Task: estimate the r2SCAN meta-GGA result for CaPt3CuB in P6/mmm.
Answer: electronic density of states near the Fermi level (within about 0.4 eV) 0.251 states/eV per atom

Q: What does DFT (PBEsol) give for Co4RhNiAl6 in Imm2 (-1% [001] uniaxial strain)?
A: The a-axis lattice constant is 4.041 Å, the lattice constant b is 5.753 Å, the lattice constant c is 12.03 Å, the density ρ is 6.642 g/cm^3, the mean nearest-neighbour distance is 2.442 Å and the shortest Rh–X distance (X in the first shell) is 2.499 Å.